HSE06-D3(BJ)//r2SCAN+rVV10 run on (2×1)-reconstructed Si(100) carrying one H on every dimer atom, etch step H2O2(g) → H2O (near the surface, with no covalent bond to it) + O (on the site's own Si and its neighbour Si), with the surface's Si-Si (the named bond) parted (the first reaction of H2O2 near the Si-Si dimer bond of (*O)(*Si)(*SiH)SiH; O inserted in one of its back bonds), surface unit cell of 1.18 nm² (remark: not checked against measurements) finished: E_ads of the reactant prior to reaction (more negative = stronger binding) = -0.30 eV, ΔE_rxn (separated reactants → product) = -5.65 eV
ωB97M-V//r2SCAN+rVV10 run on silanol-terminated SiO₂(101) in the α-cristobalite structure, αOH = 4.9 OH/nm² (single silanols only), reaction O-H* + InMe3 → O-InMe2* + CH4 (first ligand exchange), surface cell area 1.63 nm² (remark: not checked against measurements) finished: adsorption energy before reaction, E(adsorbed) − E(separated) = -0.85 eV, reaction energy from separated reactants to separated products = -1.85 eV, reaction energy excluding product desorption (separated reactants to adsorbed products) = -2.02 eV, desorption energy of the gaseous product = 0.17 eV
rev-vdW-DF2//r2SCAN+rVV10 run on Cl/Si(001)-(2×1), reaction Ge2H6(g) + Cl* → GeH3* + GeH3Cl(g) (exchange with a surface group; the two bonds swap partners) at a surface Ge atom next to Si, surface cell area 2.36 nm² (remark: not checked against measurements) finished: adsorption energy before reaction, E(adsorbed) − E(separated) = -0.22 eV, reaction energy from separated reactants to separated products = -0.28 eV, reaction energy excluding product desorption (separated reactants to adsorbed products) = -0.14 eV
r2SCAN+rVV10 run on otherwise H-covered 4H-SiC(000-1) with bilayer steps, reaction SiCl4(g) → SiCl3* + Cl* (dissociative adsorption; SiCl3 goes to the C atom and Cl to the Si atom) at an atom of a step's edge and the lower terrace's nearest (bare Si and bare C), 2.62 nm² cell (remark: not checked against measurements) finished: adsorption energy before reaction, E(adsorbed) − E(separated) = -0.40 eV, reaction energy ΔE, separated reactants → product = -1.14 eV
rev-vdW-DF2//r2SCAN+rVV10 run on AlN(0001), with three F for every four top Al atoms, etch step *AlF2 + HF(g) → *AlF2-F + H (on 1 N) (HF splitting its H-F bond), 1.00 nm² supercell (remark: not checked against measurements; the polar slab has an unscreened field) finished: E_ads = E(surface + reactant) − E(surface) − E(reactant) = -1.42 eV
rev-vdW-DF2//r2SCAN+rVV10 run on bare Ge(001)-(2×1) surface, biaxial strain −1.5%, reaction Si2H6(g) → SiH3* + SiH3* (dissociative adsorption; the two halves go to the two atoms of one dimer) at whichever two nearby dimer atoms give the lowest path (bare Ge and bare Ge), surface cell area 2.48 nm² (remark: not checked against measurements) finished: adsorption energy before reaction, E(adsorbed) − E(separated) = -0.41 eV, reaction energy ΔE, separated reactants → product = -1.59 eV
ωB97M-V//r2SCAN+rVV10 run on β-ZrF₄(100) bearing one additional ZrF₄ unit, ligand transfer F* + SiCl4 → Cl* + SiFCl3, which hands Cl to the added Zr atom (originally bonded to 6 F), surface unit cell of 1.54 nm² (remark: not checked against measurements) finished: E_ads of the reactant prior to reaction (more negative = stronger binding) = -0.46 eV, reaction energy from the separated reactants to the separated products = -0.24 eV, E(adsorbed products) − E(separated reactants) = -0.71 eV, product desorption energy = 0.47 eV
HSE06-D3(BJ)//r2SCAN+rVV10 with a ωB97M-V cluster correction run on β-Si₃N₄(0001) bearing 6.0 NH₂ groups and 6.0 NH groups per nm², reaction N-SiH2(NEt2)* + H → N-SiH2* + HNEt2 (ligand's removal by a hydrogen atom; following N-H* + SiH2(NEt2)2 → N-SiH2(NEt2)* + HNEt2; the grafted Si is bonded to one NH of the surface), surface cell area 1.50 nm² (remark: not checked against measurements) finished: adsorption energy before reaction, E(adsorbed) − E(separated) = 0.07 eV, reaction energy from separated reactants to separated products = 0.06 eV
HSE06-D3(BJ)//r2SCAN+rVV10 run on adsorbate-free AlAs(110), reaction PH3(g) → PH2* + H* (dissociative adsorption; PH2 goes to the Al atom and H to the As atom) at two bonded surface atoms (bare Al and bare As), surface cell area 1.36 nm² (remark: not checked against measurements) finished: adsorption energy before reaction, E(adsorbed) − E(separated) = -1.16 eV, reaction energy ΔE, separated reactants → product = -0.81 eV
HSE06-D3(BJ)//r2SCAN+rVV10 run on clean GaAs(110), reaction CBr4(g) → CBr3* + Br* (dissociative adsorption; CBr3 goes to the As atom and Br to the Ga atom) at two bonded surface atoms (bare Ga and bare As), 1.35 nm² cell (remark: not checked against measurements) finished: adsorption energy before reaction, E(adsorbed) − E(separated) = -0.85 eV, reaction energy ΔE, separated reactants → product = -2.69 eV